Calculated properties

r²SCAN run on monoclinic ZrO₂ (space group P2₁/c), Cl_O-v_O, charge -1, on the O site with 3 Zr at 2.05 to 2.16 Å, atom: Zr with 5 O at 2.13 to 2.34 Å and 1 Cl at 2.43 Å, 2.1 Å from the defect finished: net Bader charge on Zr in the ground state = 1.85 e, Bader charge difference Δq of Zr (defective minus pristine crystal) = -0.81 e